Computed values

LDA predicts that Y5AsSe3Te3 (P3m1) (on the lattice of Bi5AsSe3Te3) has an electronic density of states near the Fermi level (within about 0.4 eV) of 0.567 states/eV per atom.
PBEsol predicts that Cr2WMoN4 (P3m1) (P3m1 order with 14% unlike pairs) has an electronic density of states near the Fermi level (within about 0.4 eV) of 0.601 states/eV per atom.
PBE gives LiScZn₂O₄ (#123) an electronic density of states near the Fermi level (within about 0.4 eV) of 0.058 states/eV per atom.
PBE gives RuCo₂NiSi₈ (#160) (under uniaxial strain of -2% in the [0001] direction) an electronic density of states near the Fermi level (within about 0.4 eV) of 0.335 states/eV per atom, an E_strained − E_unstrained of 3.914 meV atom⁻¹ and a uniaxial stress σ (positive in tension) of -4.315 GPa.
PBEsol predicts that Ta₂NbV₃N₆ (#174) (+3% isotropic strain within the (0001) plane) (remark: doubtful: the average over energy may be far from the value at the Fermi level itself, and can even change the other way) has an electronic density of states near the Fermi level (within about 0.4 eV) of 0.241 states/eV per atom.
WC predicts that rock-salt aluminium arsenide has an electronic density of states near the Fermi level (within about 0.4 eV) of 0.374 states/eV per atom.
PBE predicts that CrN (I4/mmm) (+2.4% biaxial strain in the (001) plane) (remark: doubtful) has an electronic density of states near the Fermi level (within about 0.4 eV) of 0.471 states/eV per atom.
PBE predicts that TaTi3Ge4Si4 (C2) has an electronic density of states near the Fermi level (within about 0.4 eV) of 0.311 states/eV per atom.
rev-vdW-DF2 predicts that Si₈C₇Ge (#156) has an electronic density of states near the Fermi level (within about 0.4 eV) of 0.117 states/eV per atom.
PBEsol gives Hf₄Al₃C₆ (#194) an electronic density of states near the Fermi level (within about 0.4 eV) of 0.084 states/eV per atom.
RPBE gives Zr2CO (Fd-3m) an electronic density of states near the Fermi level (within about 0.4 eV) of 0.286 states/eV per atom.
r²SCAN gives VTi₃Si₈ (#38) an electronic density of states near the Fermi level (within about 0.4 eV) of 0.344 states/eV per atom.
r²SCAN gives V₃Al₂N (#213) (+1% isotropic strain within the (001) plane) an electronic density of states near the Fermi level (within about 0.4 eV) of 0.559 states/eV per atom, an E_strained − E_unstrained of 2.899 meV atom⁻¹ and an average of the two in-plane principal stresses (tension taken as positive) of 3.972 GPa.
LDA predicts that PtCu₃Al₈ (#21) has an electronic density of states near the Fermi level (within about 0.4 eV) of 0.365 states/eV per atom.
r²SCAN gives GeSi₃C₃Sn (#6) (under uniaxial strain of +1.5% in the [001] direction) an electronic density of states near the Fermi level (within about 0.4 eV) of 0.082 states/eV per atom, an E_strained − E_unstrained of 2.765 meV atom⁻¹ and a uniaxial stress σ (positive in tension) of 4.208 GPa.
r²SCAN gives Pb₃CdSn₂Te₆ (#65) (remark: doubtful) an electronic density of states near the Fermi level (within about 0.4 eV) of 0.073 states/eV per atom.